Computed values

Mg$_5$Sc$_4$ [I4/mmm, no. 139] by PET-OMAD-S (machine-learned potential) -> elastic constant C11 83.19 GPa, elastic constant C12 1.58 GPa, elastic constant C13 35.42 GPa, elastic constant C33 66.42 GPa, elastic constant C44 41.21 GPa
SrYO$_2$I [I4mm, no. 107] by MACE-MPA-0+D3(BJ) (machine-learned potential) -> elastic constant C11 109.5 GPa, elastic constant C12 21.30 GPa, elastic constant C13 23.26 GPa, elastic constant C33 50.23 GPa, elastic constant C44 -1.81 GPa
LaAg$_3$Sb$_2$ [P$\bar{3}$m1, no. 164] by DFT-PBEsol -> elastic constant C11 153.6 GPa, elastic constant C12 63.72 GPa, elastic constant C13 46.93 GPa, elastic constant C33 102.1 GPa, elastic constant C44 11.71 GPa
TiNb$_2$Mo [F$\bar{4}$3m, no. 216] by PET-OMat-S (machine-learned potential) -> elastic constant C11 215.3 GPa, elastic constant C12 142.2 GPa, elastic constant C44 -2.91 GPa
HfPdZn$_2$ [F$\bar{4}$3m, no. 216] by SevenNet-0 (machine-learned potential) -> elastic constant C11 117.8 GPa, elastic constant C12 129.2 GPa, elastic constant C44 -7.59 GPa
B2 PtAl [Pm$\bar{3}$m, no. 221] by MACE-MPA-0 (machine-learned potential) -> elastic constant C11 141.7 GPa, elastic constant C12 204.6 GPa, elastic constant C44 71.81 GPa
WCo$_2$Ni [I4/mmm, no. 139] by EAM (force field) (remark: doubtful: it relaxed to a cell whose proportions differ from the given one's by over 8%) -> elastic constant C11 171.1 GPa, elastic constant C12 285.8 GPa, elastic constant C13 178.0 GPa, elastic constant C33 264.6 GPa, elastic constant C44 95.39 GPa
KGaTe$_2$ [I$\bar{4}$2d, no. 122] by DFT-PBEsol (remark: doubtful: the cell is unstable against strain in DFT) -> elastic constant C11 46.57 GPa, elastic constant C12 18.39 GPa, elastic constant C13 14.11 GPa, elastic constant C33 15.97 GPa, elastic constant C44 8.72 GPa
Ti3Fe2Ga [P4/mmm] by SevenNet-0 (machine-learned potential) -> elastic constant C11 160.3 GPa, elastic constant C12 111.6 GPa, elastic constant C13 107.8 GPa, elastic constant C33 121.0 GPa, elastic constant C44 0.05 GPa
Sn4SbAs2 [I-42m] by PET-OMat-S (machine-learned potential) -> elastic constant C11 40.51 GPa, elastic constant C12 40.41 GPa, elastic constant C13 23.80 GPa, elastic constant C33 33.37 GPa, elastic constant C44 0.29 GPa
H4NF [P-43m] by SevenNet-l3i5 (machine-learned potential) -> elastic constant C11 95.58 GPa, elastic constant C12 42.07 GPa, elastic constant C44 -12.71 GPa
Pd$_3$AgAu$_4$In$_4$ [P3m1, no. 156] by SevenNet-0 (machine-learned potential) -> elastic constant C11 113.0 GPa, elastic constant C12 123.6 GPa, elastic constant C13 86.54 GPa, elastic constant C33 127.2 GPa, elastic constant C44 3.07 GPa, highest zone-centre vibration of the computed cell 153.7 cm⁻¹
LaIrZn [P$\bar{6}$m2, no. 187] by PET-OMat-S (machine-learned potential) -> elastic constant C11 125.3 GPa, elastic constant C12 136.1 GPa, elastic constant C13 57.10 GPa, elastic constant C33 101.0 GPa, elastic constant C44 22.66 GPa
BaCuSi [P4/nmm] by PET-OMAD-S (machine-learned potential) -> elastic constant C11 82.50 GPa, elastic constant C12 -14.34 GPa, elastic constant C13 -0.07 GPa, elastic constant C33 -0.13 GPa, elastic constant C44 -0.15 GPa
BaTl2W2O8 [R-3m] by SevenNet-0 (machine-learned potential) -> elastic constant C11 29.31 GPa, elastic constant C12 27.52 GPa, elastic constant C13 17.71 GPa, elastic constant C33 55.44 GPa, elastic constant C44 3.53 GPa, highest zone-centre vibration of the computed cell 875.8 cm⁻¹
ZrVN2 [P3m1] by hybrid DFT (HSE06) (remark: doubtful: the result may have an error that comes from the set-up or the analysis) -> elastic constant C11 -2788 GPa, elastic constant C12 3438 GPa
Mg$_4$Bi$_3$ [I$\bar{4}$3d, no. 220] by PET-OMat-S (machine-learned potential) -> elastic constant C11 40.19 GPa, elastic constant C12 29.28 GPa, elastic constant C44 -1.13 GPa
Mg$_4$YPt$_5$ [P4/mmm, no. 123] by MACE-MPA-0 (machine-learned potential) -> elastic constant C11 94.95 GPa, elastic constant C12 113.9 GPa, elastic constant C13 107.9 GPa, elastic constant C33 151.6 GPa, elastic constant C44 59.66 GPa
Rb$_2$PdH$_2$ [I4/mmm, no. 139] by MACE-MPA-0 (machine-learned potential) -> elastic constant C11 25.31 GPa, elastic constant C12 14.96 GPa, elastic constant C13 7.70 GPa, elastic constant C33 39.35 GPa, elastic constant C44 -2.05 GPa
Sc$_2$V$_2$GeSi [P4mm, no. 99] by DFT-PBEsol (remark: doubtful: the cell is unstable against strain in DFT) -> elastic constant C11 129.3 GPa, elastic constant C12 155.2 GPa, elastic constant C13 79.70 GPa, elastic constant C33 232.7 GPa, elastic constant C44 78.23 GPa
MgHgS$_2$ [R$\bar{3}$m, no. 166] by PET-OMat-S+D3(BJ) (machine-learned potential) -> elastic constant C11 55.26 GPa, elastic constant C12 28.83 GPa, elastic constant C13 31.71 GPa, elastic constant C33 205.1 GPa, elastic constant C44 -3.94 GPa
tetragonal YNbO$_4$ [I4$_1$/a, no. 88] by SevenNet-l3i5 (machine-learned potential) (remark: doubtful: the cell is unstable against strain in DFT) -> elastic constant C11 228.2 GPa, elastic constant C12 111.7 GPa, elastic constant C13 71.45 GPa, elastic constant C33 194.5 GPa, elastic constant C44 34.44 GPa
tetragonal scheelite LuNbO$_4$ by DFT-PBEsol (remark: doubtful: the cell is unstable against strain in DFT) -> elastic constant C11 281.9 GPa, elastic constant C12 130.9 GPa, elastic constant C13 73.05 GPa, elastic constant C33 229.6 GPa, elastic constant C44 32.98 GPa
BaOsF$_6$ [R$\bar{3}$, no. 148] by DFT-PBEsol -> elastic constant C11 50.05 GPa, elastic constant C12 22.76 GPa, elastic constant C13 18.46 GPa, elastic constant C33 78.76 GPa, elastic constant C44 5.88 GPa, largest spin moment on one atom 1.151 μB